First-principles data

Calculations on Ga4AlN2AsP2 (space group Pm) with SevenNet-l3i5 (machine-learned potential) yield a formation energy per atom of -0.25 eV atom⁻¹.
Calculations on cubic Al2IrV (space group #225) with LDA yield a formation energy per atom of -0.52 eV atom⁻¹.
Calculations on cubic cesium hexabromostannate with r2SCAN+SOC (remark: doubtful: it includes the strain energy of another functional's geometry) yield a formation energy per atom of -1.57 eV atom⁻¹.
Calculations on rhombohedral HfZn2SiO6 (space group #146) with MS2 (remark: doubtful: it includes the strain energy of another functional's geometry) yield a formation energy per atom of -2.31 eV atom⁻¹.
With r2SCAN+SOC, we obtain for YIrZn (space group Cmcm) (remark: doubtful: it includes the strain energy of another functional's geometry) a formation energy per atom of -0.73 eV atom⁻¹.
With PET-OMAD-S (machine-learned potential), we obtain for WPt3 (space group Pmmn) a formation energy per atom of -0.30 eV atom⁻¹.
With r²SCAN, we obtain for tetragonal Ga3Ni2Ru (space group #123) a formation energy per atom of -0.37 eV atom⁻¹.
Calculations on rhombohedral In2LaCsI6 (space group #146) with WC (remark: doubtful: it includes the strain energy of another functional's geometry) yield a formation energy per atom of -1.22 eV atom⁻¹.
With r²SCAN, we obtain for orthorhombic Cu2MgSiS2Se2 (space group #42) a formation energy per atom of -0.74 eV atom⁻¹.
Calculations on Be2HgZnTe2Se2 (space group Cm) with PBEsol yield a formation energy per atom of -0.36 eV atom⁻¹.
With PBEsol+D3(BJ), we obtain for tetragonal SnAgNaBeSe4 (space group #82) (remark: doubtful: it includes the strain energy of another functional's geometry) a formation energy per atom of -0.45 eV atom⁻¹.
With HSE06, we obtain for monoclinic BiScO4 (space group #13) a formation energy per atom of -1.98 eV atom⁻¹.